Calculated properties

When HgIn2GeAs4 [I-42m] is calculated with HSEsol, the atomic volume is 26 Å³/atom.

When Ag4Se [P21/c] is calculated with r²SCAN+rVV10, the atomic volume is 18 Å³/atom.

We ran r²SCAN+U on monoclinic BCr2O5 [C2/c, #15] and found that its atomic volume is 9 Å³/atom.

We ran r2SCAN on rhombohedral diniobium trioxide (Nb2O3) [R-3, #148] and found that its atomic volume is 14 Å³/atom.

We ran r2SCAN on tetragonal CsH4LiMg [I4/mmm, #139] and found that its atomic volume is 14 Å³/atom.

When Sc2Si [I4/mmm] is calculated with r2SCAN, the atomic volume is 20 Å³/atom.

When monoclinic AlHfO6V [P21/c, #14] is calculated with r2SCAN, the atomic volume is 10 Å³/atom.

We ran r2SCAN on orthorhombic BaCuS3Sc [Cmcm, #63] and found that its atomic volume is 21 Å³/atom.